compound; symmetry; system; functional; remark; result
C; Fd-3m; N on C's site next to a vacancy of C, charge -2, spin 1/2, about Cs symmetry, nucleus: C with 4 C at 1.49 to 1.55 Å, 1.49 Å from the atom with the most spin, mean of 2 alike; DD-PBE0 on HSE06 geometries; -; "A_iso(¹³C) -14.5 MHz; b(¹³C) (where A∥ = a + 2b) 0.84 MHz; ∫(ρ↑ − ρ↓) dV over the atom's Voronoi cell -0.004 electrons"
non-crystalline In2O3; -; "O atom (bonded to 4 In; 2.28 Å from the defect) at interstitial H (charge +1; as a hydroxyl; nearest metals In at 2.5 Å, In at 2.5 Å, In at 2.6 Å, In at 2.7 Å and In at 2.8 Å)"; LAK on r2SCAN geometries; "such values missed their lab check; a learned potential made the glass"; ¹⁷O NMR quadrupolar coupling parameter C_Q -2.56 MHz
cubic Al; Fm-3m, No. 225; under a constant hydrostatic pressure of 8 GPa, in tension along [100], other stresses relaxed, stress and strain counted from the hydrostatic state; r2SCAN; -; "ρv² of the slowest elastic wave at 12.5% elongation 17.7 GPa; ρv² of the slowest elastic wave at 15% elongation 13.1 GPa"
glassy Ga2O3; -; reaction Ga-O + H2O → Ga-OH + H-O of one molecule with one Ga-O bond, at one 1.79 Å bond picked for a low product, with the attacked Ga bonded to 4 O, and the leaving O to 2 Ga at an angle of 103° to the bond; r2SCAN+rVV10; "a learned potential made the glass; other bonds change too"; ΔE_ZPE (free gas + empty glass → pre-reactive complex) 0.08 eV
monoclinic HfO2; P21/c; Y on Hf's site, charge +1, spin 1, about C1 symmetry, nucleus: O with 3 Hf at 2.09 to 2.25 Å and 1 O at 2.38 Å, 3.87 Å from the atom with the most spin; HSE06; a lower, rearranged state exists; local p-channel spin population (PAW-sphere projection) 0.389 electrons
gaseous SiH2(NEt2)2⁺; -; doublet, cation of: bis(diethylamino)silane (BDEAS); ωB97X-D3(BJ); -; "lowest Hirshfeld spin population on one diethylamido ligand 0.04; highest Hirshfeld spin population on one diethylamido ligand 0.91"
gaseous Mo(allyl); -; name: (allyl)molybdenum; binary-encounter-Bethe (BEB) theory on Hartree-Fock orbitals with an ωB97M-V threshold; "not checked against measurements; Hartree-Fock's electronic state may differ from DFT's"; "electron collisional ionisation rate coefficient in a Maxwellian plasma with kT_e = 2 eV 1.3e-15 m³/s; electron collisional ionisation rate coefficient in a Maxwellian plasma with kT_e = 3 eV 7e-15 m³/s; electron collisional ionisation rate coefficient in a Maxwellian plasma with kT_e = 5 eV 3.2e-14 m³/s; electron collisional ionisation rate coefficient in a Maxwellian plasma with kT_e = 10 eV 1.3e-13 m³/s"
amorphous InGaZnO4 of low density (5.53 g/cm³); -; "Zn atom (bonded to 3 O; to 4 O without the defect; 2.58 Å from the defect) at an O vacancy holding two H (charge 0; as two H on metals; the missing O was bonded to 1 In, 1 Ga and 1 Zn; nearest metals Zn at 2.6 Å, In at 2.6 Å, Ga at 2.7 Å, Zn at 2.9 Å and Zn at 3.2 Å)"; LAK on r2SCAN geometries; "such values missed their lab check; a learned potential made the glass"; zinc-67 quadrupolar coupling C_Q 46.9 MHz
F-Si(100) surface (2×1, 1 F on each dimer atom); -; "etch step F2(g) → F (on a further Si and a further Si) + F (on the site's own Si), with the surface's Si-Si parted (the first reaction of F2 near the Si-Si dimer bond of (*Si)2(*SiF)SiF; biaxially strained by +2%), 1.23 nm² cell"; r2SCAN+rVV10; -; "ZPE correction to the reactant adsorption energy 0.02 eV; ZPE correction to the reaction energy (separated reactants → product) 0.05 eV"
GaN; -; nearest-neighbor Al_Ga–N_i pair, charge +2, spin 1/2, about C1 symmetry, nucleus: Ga with 4 N at 1.89 to 2.06 Å, 2.84 Å from the atom with the most spin; r2SCAN on HSE06 geometries; -; "⁶⁹Ga quadrupole coupling constant 63.9 MHz; ∫(ρ↑ − ρ↓) dV over the atom's Voronoi cell 0.041 electrons"
Mo substituting for one Ti atom at a depth of 1.0 Å in Si-terminated C54 TiSi2(111); -; axes a < b < c; BEEF-vdW on rescaled rev-vdW-DF2 geometries; "the same calculation in rev-vdW-DF2 missed its lab check on pure metals; the clean surface is partly reconstructed"; "substitution energy of Mo for Ti relative to bulk Mo and bulk Ti 0.30 eV; solute segregation energy (zero at the corresponding site 4.7 Å deep, negative where this site is more stable) 0.00 eV"
isolated V⁰–Co⁰ atom pair; -; lowest electronic state found, relative to the separate atoms; scalar-relativistic ωB97M-V; not checked against measurements; V(r = 1.8 Å) 0.152 eV
O vacancy near the amorphous Al2O3/amorphous In3GaZn2O8 interface; -; 1.4 Å into the amorphous Al2O3 from interface 2, total charge +2, reaction: H in the O vacancy + H on a nearby anion → the vacancy + H2; HISS + transition-state theory with a kT/h prefactor; "one path at one site in one model; the reactants have a lower arrangement; not checked against measurements"; "order of magnitude, log10(k/s⁻¹), of the forward rate with zero-point vibrational energy correction at 125 °C -2.9; order of magnitude, log10(k/s⁻¹), of the forward rate with zero-point vibrational energy correction at 400 °C 3.8"
a-Al2O3 (7.2 OH/nm²); -; C atom (bonded to 2 H and 2 C) of intact adsorbed Si(nPr)Cl3, coverage 0.90 per nm²; HSE06 ΔSCF on r2SCAN+rVV10 geometries; "not checked against measurements; one small patch, and a learned potential made the glass; the surface is metastable, as it has a lower form; at best metastable, as a reacted form is lower; a bond of the surface opens"; core-level C 1s binding-energy shift (relative to C bonded to 2 H and 2 C in gaseous Si(nPr)Cl3) -1.00 eV
wurtzite Al0.67Sc0.33N doped with 12.5% B on the cation sites; -; stress-free, one quasi-random Al26Sc16B6N48 cell, single domain; r2SCAN; the same calculation in r2SCAN+rVV10 missed its lab check; "piezoelectric strain constant d33 22.1 pm/V; piezoelectric strain constant d31 -7.7 pm/V; piezoelectric strain constant d15 -2.4 pm/V; piezoelectric strain coefficient d33,f of a laterally clamped film, along c 11.97 pm/V"
wurtzite GaN doped with 41.7% Gd on the cation sites; -; stress-free, one quasi-random Ga28Gd20N48 cell; r2SCAN; not checked against measurements; "ε⊥^S (static, E ⊥ c) 12.82; static dielectric constant parallel to c at constant strain, ε∥^S 15.23"